DFT results

| compound | system | theory | remark | partial charge of the attacked tin from Bader analysis [e] | QTAIM charge of the leaving O atom [e] |
|---|---|---|---|---|---|
| a-SnO2 | reaction Sn-O + H2O → Sn-OH + H-O of one molecule with one Sn-O bond, prior to adsorption, one representative bond of length 2.04 Å between the Sn to be attacked (bound to 7 O) and the leaving O (bound to 3 Sn, at 109° and 133° to the bond) | r2SCAN+rVV10 | a learned potential made the glass | 2.57 | -1.26 |